Simulation summary

Calculations on CsSbN2 [Fd-3m] with HSE (remark: doubtful: two programs disagree under PBEsol) yield a calculated bandgap of 1.37 eV.